DFT results

Task: estimate the vdW-DF-C09 result for K2MgTiO4 (space group Pmm2) (remark: doubtful).
Answer: average electron effective mass 1.40 mₑ

Task: estimate the PBE+D2 result for Mo<sub>4</sub>Se<sub>3</sub>Te<sub>5</sub> (space group Pm) (remark: doubtful: it includes the strain energy of another functional's geometry).
Answer: heat of formation -0.37 eV per atom

Task: estimate the DFT (PBEsol) result for InScN2 (space group P-4m2) (-0.5% biaxial strain in the (001) plane).
Answer: a-axis lattice constant 3.482 Å, cell parameter along the c axis 4.882 Å, crystal density 5.268 g/cc, average nearest-neighbour interatomic distance 2.108 Å, shortest center-to-vertex distance in the In coordination polyhedron 2.164 Å and longest In–X distance (X = first-shell neighbor) 2.164 Å

Task: estimate the r2SCAN meta-GGA result for In<sub>3</sub>Ag<sub>12</sub>Au (space group Pmmm) (+0.8% strain applied along the [010] axis).
Answer: longest Ag–X distance (X = first-shell neighbor) 3.023 Å and mean transverse strain ε<sub>trans</sub> -0.277 %

Task: estimate the DFT (PBE) result for γ′-Fe4C (space group Pm-3m) (+3% biaxial strain in the (001) plane, other dimensions held).
Answer: net spin moment 1.72 μ_B/atom

Q: What does r2SCAN meta-GGA give for BiAgCs<sub>2</sub>I<sub>6</sub> (space group P4/mmm)?
A: The heat of formation is -1.10 eV per atom.

Task: estimate the r2SCAN+rVV10 result for SnGeSe2 (space group Pmc21) (-4.5% uniaxial strain along [100]).
Answer: V/N 25.3 Å³ per atom

Q: What does HSE06 hybrid DFT give for orthorhombic SiS<sub>2</sub> (space group Ibam) (-0.75% strain applied along the [010] axis)?
A: The calculated direct band gap is 4.150 eV.